Ga4P2AsSb in P-42m by GFN1-xTB (tight binding) (remark: without LO-TO splitting) → highest Γ-point phonon frequency 287 cm-1